DFT results

[r²SCAN] NbNiZn2 (P4/mmm): Im ε_inter at ħω = 0.5 eV = 55, Im ε_inter at ħω = 0.75 eV = 48, Im ε_inter at ħω = 1 eV = 33, Im ε_inter at ħω = 1.25 eV = 18, Im ε_inter at ħω = 1.5 eV = 13, Im ε_inter at ħω = 2 eV = 12
[r²SCAN] Ni9PdAl2 (P4/mmm): magnetization = 0.37 T, P(EF) = -50 %
[r²SCAN] SrMgAu2 (R-3m): C11 = 99.6 GPa, C12 = 45.0 GPa, C13 = 32.2 GPa, C33 = 61.2 GPa, C44 = 20.9 GPa, C14 = 2.4 GPa
[r²SCAN] CaPdAl5 (P4/mmm): small-sphere absorption in water over the 400–700 nm range = 13 μm²/μm³, small-sphere absorption in water over the 700–1350 nm range = 4.9 μm²/μm³
[r²SCAN] EuNi2Sb2 (I4/mmm): largest sphere-integrated spin magnetic moment = 6.84 μ_B
[r²SCAN] Ba3Pd4Zn2 (C2/m): worst-axis ρ0λ = 34.9 ×10⁻¹⁶ Ω m²
[r2SCAN+rVV10] BiIn2Te3 (Immm): worst-axis ρ0λ = 22.0 ×10⁻¹⁶ Ω m²
[HSE06] TlAgPb2Cl6 (R3): theoretical smallest direct band-gap energy Eg,dir = 4.22 eV, theoretical Eg (with SOC) = 3.16 eV, theoretical min. direct gap (incl. SOC) = 3.21 eV
[r2SCAN+rVV10] Fr5NbS4Cl2 (Amm2): Cl quadrupolar coupling constant CQ (absolute value) = 2.54 MHz, Cl NQR frequency ν_NQR (highest line) = 1.27 MHz
[r²SCAN] Sr2MgRhO6 (I4/m): first-neighbor distance r(Rh–O) = 1.91 Å, first-neighbor distance r(Mg–O) = 2.03 Å, first-neighbor distance r(Sr–O) = 2.61 Å
[r²SCAN] ScZrCo10 (Pmmm): theoretical energy band gap = 0.00 eV
[r2SCAN+U+rVV10] V2O2IBr (Pmm2): enthalpy of formation = -1.73 eV atom⁻¹
[r²SCAN] ScTaGa (P4/nmm): CIE 1976 lightness = 79, a* coordinate in CIELAB color space = 1, CIE 1976 b* coordinate = 6, C* (CIELAB color) = 7
[r²SCAN] Ti2InGa (P4/mmm): worst-axis ρ0λ = 14.3 ×10⁻¹⁶ Ω m²
[r²SCAN] Mn3Al5 (Cmmm): B0 = 99 GPa
[r²SCAN] LaNpF6 (Imm2): magnetization M = 0.50 Bohr magnetons per atom